Calculated properties

1. amorphous InGaZnO4, In atom (neighbours O at 2.08, 2.09, 2.13, 2.20 and 2.27 Å; nearest metal Zn at 3.11 Å; 2.35 Å from the defect) at an O vacancy (charge +2; the missing O was bonded to 3 In and 1 Zn; nearest metals In at 2.2 Å, In at 2.4 Å, Zn at 2.5 Å, In at 2.5 Å and Zn at 3.1 Å): LAK on r2SCAN geometries (remark: such values missed their lab check, which had only other elements; a learned potential made the glass) nuclear quadrupole interaction constant C_Q(¹¹⁵In) 191 MHz, quadrupolar asymmetry parameter ηQ 0.13
2. a-In₂O₃, In atom (neighbours O at 2.07, 2.19, 2.25, 2.26 and 2.59 Å; H at 1.84 Å; nearest metal In at 3.23 Å; 1.84 Å from the defect) at an O vacancy holding two H (charge 0; as two H on metals; the missing O was bonded to 4 In; nearest metals In at 2.0 Å, In at 2.1 Å, In at 2.9 Å, In at 3.2 Å and In at 3.6 Å): LAK on r2SCAN geometries (remark: such values missed their lab check, which had only other elements; a learned potential made the glass; the structure isn't a minimum in HSE06) nuclear quadrupole interaction constant C_Q(¹¹⁵In) 330 MHz, quadrupolar asymmetry parameter ηQ 0.34